{"compound": "SrLa₂Te₄", "space_group": "I4̄2d", "method": "strained cells' stresses (r2SCAN+rVV10)", "longitudinal modulus, as AMSET was given it [GPa]": 85}